{"compound": "ordered ZnS0.6Te0.4", "space_group": "C2, No. 5", "method": "Stillinger-Weber (force field)", "lowest optical-branch frequency at the BZ center (negative for an imaginary mode) [cm-1]": 105.0}
{"compound": "tetragonal strontium dicarbide", "method": "PBEsol", "lowest optical-branch frequency at the BZ center (negative for an imaginary mode) [cm-1]": 198.7}
{"compound": "TaMo3C2N2", "space_group": "P3m1", "method": "PET-OMAD-S (machine-learned potential)", "lowest optical-branch frequency at the BZ center (negative for an imaginary mode) [cm-1]": 111.5}
{"compound": "LiMg2NTe", "space_group": "P4/mmm, No. 123", "method": "optB88-vdW", "lowest optical-branch frequency at the BZ center (negative for an imaginary mode) [cm-1]": 139.4}
{"compound": "fluorite-type AuIn2", "system": "+1.5% uniaxial strain along [110]", "method": "r2SCAN", "lowest optical-branch frequency at the BZ center (negative for an imaginary mode) [cm-1]": 111.2}
{"compound": "Ru3CuAl4", "space_group": "Pmmm", "method": "PBEsol", "lowest optical-branch frequency at the BZ center (negative for an imaginary mode) [cm-1]": 121.3, "electron-phonon coupling strength λ": 0.134, "electron mean free path λ (300 K) [nm]": 26.41}
{"compound": "germanium monoselenide (GeSe)", "space_group": "P3m1, No. 156", "method": "r2SCAN+rVV10", "remark": "doubtful: it relaxed to a cell whose proportions differ from the given one's by over 8%", "lowest optical-branch frequency at the BZ center (negative for an imaginary mode) [cm-1]": 184.6}
{"compound": "CsRbOsO2F4", "space_group": "Cm, No. 8", "system": "-3% biaxial strain in the (001) plane", "method": "r2SCAN", "lowest optical-branch frequency at the BZ center (negative for an imaginary mode) [cm-1]": 56.72, "⟨ε_∞⟩": 2.617, "directionally averaged long-wavelength refractive index": 1.618}
{"compound": "KYS2", "space_group": "R-3m, No. 166", "system": "-1% biaxial strain in the (11-20) plane", "method": "PBEsol", "lowest optical-branch frequency at the BZ center (negative for an imaginary mode) [cm-1]": 109.7, "⟨ε_∞⟩": 5.055, "directionally averaged long-wavelength refractive index": 2.248}
{"compound": "dinickel boride (Ni2B)", "space_group": "I4/mcm, No. 140", "system": "-1.2% uniaxial strain along [001]", "method": "r2SCAN", "lowest optical-branch frequency at the BZ center (negative for an imaginary mode) [cm-1]": 163.5}
{"compound": "TaCuSi2", "space_group": "P4/nmm, No. 129", "system": "on the lattice of HfCuSi2", "method": "PET-OMat-S (machine-learned potential)", "lowest optical-branch frequency at the BZ center (negative for an imaginary mode) [cm-1]": 87.62}
{"compound": "Ru2Si", "space_group": "P-62m, No. 189", "system": "on the lattice of Co2Si", "method": "PBEsol", "lowest optical-branch frequency at the BZ center (negative for an imaginary mode) [cm-1]": 154.4}